Simulation summary

ferroelectric orthorhombic HfO<sub>2</sub>, complex formed by N replacing O and N replacing O, ground-state configuration in each charge state / HSE06 (remark: the spin is unsure; not checked against measurements) / relaxation volume ΔV<sub>rel</sub> of the +2 charge state, Fermi energy at the valence band edge: 7.8 Å3 / V<sub>rel</sub> (q = +2, E<sub>F</sub> = CBM): 10.6 Å3 / gradient of formation energy against tensile biaxial strain, (001) plane, charge +2, p-type limit (E<sub>F</sub> at VBM): -105 meV/% / formation energy strain slope, uniaxial tension ∥ [100], q = +2, E<sub>F</sub> − E<sub>VBM</sub> = 0: -28 meV/%
cubic diamond (C), complex formed by substitutional Mg and substitutional Ge, ground-state configuration in each charge state / DD-r²SCAN / relaxation volume ΔV<sub>rel</sub> of the -1 charge state, Fermi energy at the valence band edge: 19.0 Å3 / V<sub>rel</sub> (q = -1, E<sub>F</sub> = CBM): 18.1 Å3 / min. slope of formation energy vs. (001) biaxial tensile strain across orientational variants of the defect, q = -1, E<sub>F</sub> = VBM: -1033 meV/% / upper bound over defect orientations of the formation energy change per unit tensile biaxial strain in the (001) plane, charge -1, Fermi level at VBM: -908 meV/% / strain derivative of the defect formation energy for uniaxial stress along [110] (tensile strain positive), charge state -1, E<sub>F</sub> at the VBM, minimum over defect orientations: -577 meV/% / max ∂E<sub>form</sub>/∂ε for [110] uniaxial stress, tension positive, maximum taken over orientations, charge state q = -1, ε<sub>F</sub> = VBM: -323 meV/%
4H-SiC, complex formed by interstitial O and Sc replacing Si, ground-state configuration in each charge state / DD-r²SCAN (remark: not checked against measurements) / relaxation volume ΔV<sub>rel</sub> of the -1 charge state, Fermi energy at the valence band edge: 19.1 Å3 / V<sub>rel</sub> (q = -1, E<sub>F</sub> = CBM): 18.7 Å3 / gradient of formation energy against tensile biaxial strain, (001) plane, charge -1, p-type limit (E<sub>F</sub> at VBM): -665 meV/% / strain derivative of the defect formation energy for uniaxial stress along [100] (tensile strain positive), charge state -1, E<sub>F</sub> at the VBM, minimum over defect orientations: -329 meV/% / max ∂E<sub>form</sub>/∂ε for [100] uniaxial stress, tension positive, maximum taken over orientations, charge state q = -1, ε<sub>F</sub> = VBM: -138 meV/%
zinc-blende InP (space group F-43m), Pt on In's site, in its lowest form at each charge / DD-r²SCAN (remark: the spin is unsure) / relaxation volume ΔV<sub>rel</sub> of the +1 charge state, Fermi energy at the valence band edge: -12.8 Å3 / V<sub>rel</sub> (q = +1, E<sub>F</sub> = CBM): 1.2 Å3 / min. slope of formation energy vs. (001) biaxial tensile strain across orientational variants of the defect, q = +1, E<sub>F</sub> = VBM: -15 meV/% / upper bound over defect orientations of the formation energy change per unit tensile biaxial strain in the (001) plane, charge +1, Fermi level at VBM: 85 meV/% / strain derivative of the defect formation energy for uniaxial stress along [110] (tensile strain positive), charge state +1, E<sub>F</sub> at the VBM, minimum over defect orientations: -7 meV/% / max ∂E<sub>form</sub>/∂ε for [110] uniaxial stress, tension positive, maximum taken over orientations, charge state q = +1, ε<sub>F</sub> = VBM: 42 meV/%
alpha-Al<sub>2</sub>O<sub>3</sub>, interstitial Au, ground-state configuration in each charge state / r2SCAN (remark: a doubtful state; not checked against measurements) / relaxation volume ΔV<sub>rel</sub> of the -1 charge state, Fermi energy at the valence band edge: 26.8 Å3 / V<sub>rel</sub> (q = -1, E<sub>F</sub> = CBM): 18.8 Å3 / gradient of formation energy against tensile biaxial strain, (001) plane, charge -1, p-type limit (E<sub>F</sub> at VBM): -735 meV/% / strain derivative of the defect formation energy for uniaxial stress along [100] (tensile strain positive), charge state -1, E<sub>F</sub> at the VBM, minimum over defect orientations: -345 meV/% / max ∂E<sub>form</sub>/∂ε for [100] uniaxial stress, tension positive, maximum taken over orientations, charge state q = -1, ε<sub>F</sub> = VBM: -197 meV/%
cubic Y2O3 (space group Ia-3), Al on Y's site next to F on O's site, in its lowest form at each charge / r2SCAN (remark: not checked against measurements) / relaxation volume ΔV<sub>rel</sub> of the +1 charge state, Fermi energy at the valence band edge: -13.0 Å3 / V<sub>rel</sub> (q = +1, E<sub>F</sub> = CBM): -8.7 Å3 / min. slope of formation energy vs. (001) biaxial tensile strain across orientational variants of the defect, q = +1, E<sub>F</sub> = VBM: 101 meV/% / upper bound over defect orientations of the formation energy change per unit tensile biaxial strain in the (001) plane, charge +1, Fermi level at VBM: 131 meV/% / strain derivative of the defect formation energy for uniaxial stress along [110] (tensile strain positive), charge state +1, E<sub>F</sub> at the VBM, minimum over defect orientations: 19 meV/% / max ∂E<sub>form</sub>/∂ε for [110] uniaxial stress, tension positive, maximum taken over orientations, charge state q = +1, ε<sub>F</sub> = VBM: 62 meV/%
diamond cubic Si (space group Fd-3m), vacancy of Si next to interstitial Li, in its lowest form at each charge / r2SCAN (remark: the spin is unsure) / relaxation volume ΔV<sub>rel</sub> of the +1 charge state, Fermi energy at the valence band edge: 5.8 Å3 / V<sub>rel</sub> (q = +1, E<sub>F</sub> = CBM): 3.0 Å3 / gradient of formation energy against tensile biaxial strain, (001) plane, charge +1, p-type limit (E<sub>F</sub> at VBM): -45 meV/% / strain derivative of the defect formation energy for uniaxial stress along [110] (tensile strain positive), charge state +1, E<sub>F</sub> at the VBM, minimum over defect orientations: -57 meV/% / max ∂E<sub>form</sub>/∂ε for [110] uniaxial stress, tension positive, maximum taken over orientations, charge state q = +1, ε<sub>F</sub> = VBM: 15 meV/%